Crystal & System & Method & Remark & O 1s binding energy (referenced to the vacuum level of the adsorbate-free surface, calibrated to one measured line) [eV] & O 1s core-level shift with respect to the substrate line [eV] \\
\hline
amorphous SiO2 with 4.1 OH per nm² & surface O atom (bonded to H and Si, and to Hf of the adsorbate; donating an H bond to O; 0.4 Å below the adsorbate-free surface's top heavy atom) beside intact adsorbed Hf(OiPr)4, coverage 0.34 per nm² & PBEsol ΔSCF on r²SCAN+rVV10 geometries & its lab check passed, but had no case like this; one small patch, and a learned potential made the glass; the surface is metastable, as it has a lower form; at best metastable, as a reacted form is lower & 538.32 & 0.16 \\